DFT results

Pt2Al3 [P-3m1], N at a vacancy of Pt near Pt on Al's site, replacing one 1a Al atom / RPBE (remark: not checked against measurements) / formation energy relative to that of interstitial N next to a vacancy of Al, vacancy on the 1a Al site: -0.14 eV